r²SCAN+rVV10 run on Mo3Te8W (Imm2), neutral Te vacancy defect (site 3 of 4), 24-atom simulation cell, with respect to the elemental phases finished: formation energy = 3.1 eV
DFT (PBEsol) run on CoNiSi4 (P-1), neutral Si vacancy defect (site 2 of 4), 36-atom simulation cell, with respect to the elemental phases finished: formation energy = 2.4 eV
DFT (r2SCAN) run on simple cubic Ge, neutral B interstitial defect, 32-atom simulation cell, with respect to the elemental phases (remark: doubtful: it includes the strain energy of another functional's geometry) finished: formation energy = 2.1 eV
PET-OMat-S (machine-learned potential) run on Nb4Se7Te (P3m1), neutral Se vacancy defect (site 5 of 7), 36-atom simulation cell, with respect to the elemental phases (remark: doubtful: it includes the strain energy of another functional's geometry) finished: formation energy = 2.7 eV
AM05 run on SnSi4C3Ge2 (P3m1), neutral Ge vacancy (3-fold site), 30-atom cell, from the pure elements (remark: doubtful: it includes the strain energy of another functional's geometry) finished: formation energy = -0.6 eV
SevenNet-l3i5 (machine-learned potential) run on BiNa6P (P-6m2), neutral Na vacancy defect (11-fold site), 24-atom simulation cell, with respect to the elemental phases finished: formation energy = 0.4 eV
MACE-MPA-0 (machine-learned potential) run on TaSiC2 (P3m1), neutral Si vacancy (site 1 of 2), under +1.5% of biaxial strain in the (0001) plane (on the ordered crystal's own axes), 32-atom cell, from the pure elements finished: formation energy = 4.9 eV
PBE+D3(BJ) run on SSe5 (C2), neutral S antisite on the Se site (site 2 of 3), 36-atom simulation cell, Se-rich chemical potentials finished: formation energy = 0.0 eV
SCAN run on PtS4Ti (P-3m1), neutral Pt vacancy defect, 24-atom simulation cell, with respect to the elemental phases (remark: doubtful: it includes the strain energy of another functional's geometry) finished: formation energy = 4.6 eV
DFT (r2SCAN) run on SSeSn, neutral Sn vacancy defect (next to 2 S and 4 Se) in a sheet, 27-atom simulation cell, with respect to the elemental phases (remark: doubtful: it includes the strain energy of another functional's geometry) finished: formation energy = 4.0 eV
MACE-MPA-0 (machine-learned potential) run on BiGeSbTe4 (C2/m), neutral O interstitial defect, 42-atom simulation cell, with respect to the elemental phases (remark: doubtful: it includes the strain energy of another functional's geometry) finished: formation energy = -1.0 eV
DFT (PBE) run on Pb3Se4Sn2Te (I4mm), neutral Te antisite on the Pb site (next to 2 Se and 4 Te), 30-atom simulation cell, with respect to the elemental phases (remark: doubtful: it includes the strain energy of another functional's geometry) finished: formation energy = 1.6 eV
BLYP run on S8Sn3Ti (R-3m), neutral S vacancy defect (next to 3 Sn), 24-atom simulation cell, with respect to the elemental phases (remark: doubtful: it includes the strain energy of another functional's geometry) finished: formation energy = 0.4 eV
SCAN run on Ge2Si (P3m1), neutral Ge vacancy (site 7 of 8), 48-atom cell, Ge-rich (remark: doubtful: it includes the strain energy of another functional's geometry) finished: formation energy = 2.7 eV
rVV10 run on GeSb4SnTe8 (C2/m), neutral Te antisite on the Sb site (site 2 of 2), 42-atom simulation cell, with respect to the elemental phases finished: formation energy = 0.9 eV
DFT (LDA) run on Cl4Cs3Rb (Cmmm), neutral interstitial Cl, 32-atom simulation cell, with respect to the elemental phases (remark: doubtful: it includes the strain energy of another functional's geometry) finished: formation energy = 0.0 eV